Computed values

Calculations on MoO(N(CH3)2) adsorbed on the Mo(111) surface with rev-vdW-DF2 yield a shortest bond from adsorbate Mo to surface Mo of 2.54 Å, a shortest bond from adsorbate N to surface Mo of 2.19 Å, a shortest bond from adsorbate O to surface Mo of 2.06 Å, a Mo-N bond length within the adsorbate of 2.13 Å, a C-N bond length within the adsorbate of 1.48 Å and a Mo-O bond length within the adsorbate of 1.96 Å.